| Crystal | Symmetry | Case | Method | Remark | Result | measured |
|---|---|---|---|---|---|---|
| tetragonal BiAu2BaSb | P4/nmm, tetragonal | - | SOGGA | doubtful: it includes the strain energy of another functional's geometry | E_f -0.58 eV atom⁻¹ | - |
| monoclinic TaHfSe2Te2 | Cm, monoclinic | free-standing 2D crystal, thickness of 3 layers | r²SCAN | - | mean density of states in a window of roughly ±0.2 eV centred on EF 0.452 states/eV per atom | - |
| trigonal MoWS2SeTe | P3m1, trigonal | neutral Te vacancy (V_Te) (site 2 of 2), periodic cell with 36 atoms | r²SCAN+rVV10 | - | mean radial shift ⟨Δr⟩ of the defect's first neighbours (negative if inward) -0.080 Å; max. displacement of host atoms 0.096 Å | - |
| rhombohedral Sb2Se2Te | R3m, rhombohedral | - | HSE06+D3(BJ) | - | calculated width of the largest electronic gap close to EF 0.619 eV; calculated gap between the highest occupied and lowest unoccupied levels 0.619 eV | - |
| BaMg4Ge3 | P4/mmm | neutral Ba interstitial, 32-atom cell, from the pure elements | revTPSS | doubtful: it includes the strain energy of another functional's geometry | formation energy E_f 1.78 eV | - |
| CaGe2O5 | Pbam | Ga substituting for Ge (5-fold site), 1 in 8 | rev-vdW-DF2 | - | total magnetization of the cell 0.999 Bohr magnetons; maximum atom-resolved spin moment 0.187 Bohr magnetons | - |
| tetragonal PtS | P4_2/mmc, tetragonal | B atom occupying a Pt lattice site (B_Pt), 1 of 16 replaced | HSE | - | calculated width of the largest electronic gap close to EF 0.637 eV; calculated gap between the highest occupied and lowest unoccupied levels 0.000 eV | undoped PtS (P42/mmc): optical gap = 0.8 eV (298 K) |
| tetragonal CaSr2BaSb2O | I4mm, tetragonal | - | rSCAN | - | calculated electronic band gap 1.21 eV | - |
| rhombohedral RbSbTe2(11-20) surface | R3m, rhombohedral | slab thickness = 8.9 Å | GGA-PBEsol | - | electron affinity (EA) 2.88 eV | - |
| B4AsP3 | P-43m | - | GGA-PBEsol | - | ρ_calc 3.638 g/cm^3; mean NN distance 1.977 Å; lattice constant a 4.584 Å; average distance from P to its 4 nearest neighbors 1.968 Å; average distance from As to its 4 nearest neighbors 2.037 Å | - |
| defect chalcopyrite Al2CdS4 | I-4, tetragonal | Zn atom occupying an Al lattice site (Zn_Al) (site 2 of 2), 1 of 10 replaced | r²SCAN | - | total magnetization of the cell 0.999 Bohr magnetons; maximum atom-resolved spin moment 0.104 Bohr magnetons | - |
| rhombohedral ScCaSe2 | R-3m, rhombohedral | - | GGA-PBEsol | - | incompressibility 69 GPa | - |